First-principles data

Formula, Symmetry, System, Method, Remark, Substitution energy E_sub [eV]
defect chalcopyrite Ga2S4Zn, -, "N at the S position (N_S), 1 out of 20", r²SCAN, -, 2.71
AlCuIr, Pmmm, "Ni at the Cu position (Ni_Cu), 1 out of 8", PBEsol, -, 0.34
As2MgSn, R3m, "C at the As position (C_As) (next to 3 Mg and 1 Sn), 1 out of 14", PET-OMAD-S (machine-learned potential), -, 2.57
fluorite-type CoSi2, Fm-3m, "In at the Si position (In_Si), 1 out of 16", rev-vdW-DF2, doubtful: it includes the strain energy of another functional's geometry, 1.90
Ga3AlAs4, I222, "Sn substituting for Al, under +0.5% of biaxial strain in the (100) plane, 1 in 4", SCAN, doubtful: it includes the strain energy of another functional's geometry, 1.94
Na3O4V, I-42m, "Sn at the vanadium position (Sn_V), 1 out of 4", r²SCAN, -, 7.36
Cu3SbSe4, I-42m, "Br substituting for Se, 1 in 16", PBE, -, -0.24
2H-WTe2, P63/mmc, "Br substituting for Te, 1 in 16", PBE, doubtful: it includes the strain energy of another functional's geometry, 0.29